| crystal | symmetry | system | functional | result |
|---|---|---|---|---|
| Sn3Ge2 | Imma | - | PET-OMAD-S (machine-learned potential) | bulk modulus 46 GPa |
| In2GaP2Sb | Cm | (010) slab, thickness t = 4.2 Å | r²SCAN | ionization energy 5.39 eV |